DFT results

- Ca3ZrO5 (P-1): DFT-r2SCAN ρ 3.74 g/cm^3, decomposition energy (negative if stable) 94 meV/atom, cohesive energy 6.24 eV atom⁻¹